In experiments on FeF3 (R-3c), the saturation magnetisation is 0.004 T (300 K, weak ferromagnetic moment). In experiments on FeF3 (pyrochlore, Fd-3m), the ordered moment is 3.32 μB (for Fe, neutron diffraction). With r2SCAN+U, we obtain for FeF<sub>3</sub> (space group Pm-3m, #221) a maximum magnetic moment on an individual atom of 4.08 Bohr magnetons, a volume magnetization μ<sub>0M</sub> of 0.00 T and a ferromagnetic stabilization energy relative to the lowest competing magnetic order of -175.4 meV per magnetic atom.

Calculations on Ni3Os2Si2O12 (space group C2/m) with PBE yield a maximum magnetic moment on an individual atom of 0.49 Bohr magnetons, a volume magnetization μ<sub>0M</sub> of 0.25 T, a magnitude of the spin polarisation P at the Fermi energy of 71 % and a ferromagnetic stabilization energy relative to the lowest competing magnetic order of 5 meV per magnetic atom.

With r2SCAN, we obtain for KMoO3 (space group Pm-3m) (remark: the magnetic order is undecided) a maximum magnetic moment on an individual atom of 0.08 Bohr magnetons, a volume magnetization μ<sub>0M</sub> of 0.03 T, a magnitude of the spin polarisation P at the Fermi energy of 4 % and a ferromagnetic stabilization energy relative to the lowest competing magnetic order of 0.0 meV per magnetic atom.

With PBE, we obtain for KTiI<sub>3</sub> (space group Cmcm, #63) a maximum magnetic moment on an individual atom of 1.38 Bohr magnetons, a volume magnetization μ<sub>0M</sub> of 0.00 T and a ferromagnetic stabilization energy relative to the lowest competing magnetic order of -14 meV per magnetic atom.